| crystal | symmetry | method | result |
|---|---|---|---|
| strontium hafnium titanium nitride (Sr₂HfTiN₄) | #99 | DFT (r2SCAN) | magnetization M 0.00 μ_B/atom |
| cubic cesium tin tribromide | - | DFT (r2SCAN) | formation enthalpy -1.36 eV atom⁻¹ |
| BeCN2 | I-4m2 | DFT (r2SCAN) | volume per atom 9.4 Å³ per atom |
| potassium scandium selenide (KScSe₂) | #166 | r²SCAN, of the electrons alone, at long wavelengths | refractive index (RI) 2.403; refractive index anisotropy (Δn) 0.443 |
| silver copper sulfide (Ag₅Cu₃S₄) | #166 | DFT (r2SCAN) | formation enthalpy -0.14 eV atom⁻¹ |
| yttrium zirconium sulfide (YZrS) | #129 | DFT (r2SCAN) | volume per atom 22.6 Å³ per atom |
| BaSb₂O₄ | #11 | r²SCAN, averaged at 300 K | mean hole effective mass m_h* 1.66 m_e |
| SnSe (tin(II) selenide) | #166 | HSE06+D3 | magnetization M 0.00 μ_B/atom |